Calculated properties

Task: estimate the BEEF-vdW on rev-vdW-DF2 geometries result for an ordered monolayer of the carboxylic acid C12H24O3 (R-COOH → RCOO* + H*, R = 11-hydroxyundecyl, H* on a surface anion) on bare rutile TiO₂(110) (remark: not checked against measurements; sensitive to the slab's thickness; a small difference, which magnifies errors).
Answer: differential reaction energy per molecule from 2.61 to 3.49 molecules/nm² (negative = favorable) -2.0 eV